DFT results

With DFT (PBEsol), we obtain for the Al3Cu2Ni (10-10) surface (P-3m1, trigonal) (10.7 Å film) a mean nearest-neighbour (NN) spacing of 2.468 angstrom, a film thickness measured between the outermost atomic centers of 9.487 angstrom and a minimum interatomic distance of 2.421 angstrom.
Calculations on the GeSiO4 (100) surface (Pmn21, orthorhombic) (5.6 Å film) with DFT-LDA yield an IP of 8.40 eV.